Calculated properties

cubic zirconium carbide, uniaxial strain ∥ [001]: +4.5% by r2SCAN => electronic DOS in a window of about ±0.2 eV centered on the Fermi energy 0.136 states/eV per atom
hexagonal CuSn3 (space group P6_3/mmc) by r²SCAN+D3(BJ) (remark: doubtful) => electronic DOS in a window of about ±0.2 eV centered on the Fermi energy 0.508 states/eV per atom
rhombohedral CSi9 (space group R3m) by SCAN => electronic DOS in a window of about ±0.2 eV centered on the Fermi energy 0.029 states/eV per atom
rhombohedral cobalt aluminide (space group R-3m), +1.5% strain along [11-20], no Poisson relaxation by LDA => electronic DOS in a window of about ±0.2 eV centered on the Fermi energy 0.976 states/eV per atom, average electron speed at the Fermi level 3.283 10⁵ m/s, DOS spin polarization near EF -18.16 %, largest single-site spin moment (m_max) 0.543 μ_B
orthorhombic Si2Sn (space group Imma) by WC => electronic DOS in a window of about ±0.2 eV centered on the Fermi energy 0.134 states/eV per atom
tetragonal Li4O4V (space group I-4) by LDA => electronic DOS in a window of about ±0.2 eV centered on the Fermi energy 0.516 states/eV per atom, DOS spin polarization near EF 92.99 %, largest single-site spin moment (m_max) 0.768 μ_B
MnFe2 (space group P-3m1) by r2SCAN => electronic DOS in a window of about ±0.2 eV centered on the Fermi energy 0.822 states/eV per atom, DOS spin polarization near EF 46.83 %, largest single-site spin moment (m_max) 2.457 μ_B
hexagonal yttrium disilicide by r2SCAN => electronic DOS in a window of about ±0.2 eV centered on the Fermi energy 0.551 states/eV per atom
Hf2TiMoN4 (space group P4mm) by r2SCAN => electronic DOS in a window of about ±0.2 eV centered on the Fermi energy 0.469 states/eV per atom
tetragonal CuRuTi2 (space group P4/mmm) by PBEsol => electronic DOS in a window of about ±0.2 eV centered on the Fermi energy 0.962 states/eV per atom, average electron speed at the Fermi level 2.637 10⁵ m/s
trigonal B2C2InNa (space group P-3m1), 1.5 GPa by LDA => electronic DOS in a window of about ±0.2 eV centered on the Fermi energy 0.235 states/eV per atom
tetragonal Ge2HfSi (space group P-4m2) by PBE => electronic DOS in a window of about ±0.2 eV centered on the Fermi energy 0.443 states/eV per atom, average electron speed at the Fermi level 3.179 10⁵ m/s
monoclinic CoGeNi3Si3 (space group Pm), in the unit cell of PdNi3GeSi3 by PBE => electronic DOS in a window of about ±0.2 eV centered on the Fermi energy 0.319 states/eV per atom
La2Mn3AuSi4 (space group P-4m2), +1.5% biaxial strain in the (001) plane by r2SCAN => electronic DOS in a window of about ±0.2 eV centered on the Fermi energy 0.532 states/eV per atom, DOS spin polarization near EF -13.33 %, largest single-site spin moment (m_max) 3.531 μ_B
ZrTa2Si3 (space group P-3m1) by PBEsol => electronic DOS in a window of about ±0.2 eV centered on the Fermi energy 0.556 states/eV per atom
hexagonal germanium monosulfide (space group P6_3/mmc) by rVV10 => electronic DOS in a window of about ±0.2 eV centered on the Fermi energy 0.081 states/eV per atom, total energy with respect to the NaCl-type structure 84.11 meV atom⁻¹